| crystal | system | theory | remark | ⟨d⟩ of the stretching bonds [Å] |
|---|---|---|---|---|
| (101)-oriented alpha-cristobalite SiO2 with 4.9 Q3 Si-OH surface sites per nm² | band of the Si-O stretch of OH bonded to Si (mixed with the motion of the slab's own bonds; the highest in wavenumber of 3 such; one mode per cell) at the reacting site after the step O-H* + SiPh(OMe)3 → O-SiPh(OMe)2* + MeOH, cell area 1.6 nm² | rev-vdW-DF2 | the product may have lower forms | 1.620 |